DFT-r2SCAN gives Cl on O's site in rutile GeO2 [P42/mnm] (charge +1) an interatomic separation r(Cl-Ge) for the 3 Ge atoms closest to Cl of 2.19 angstrom.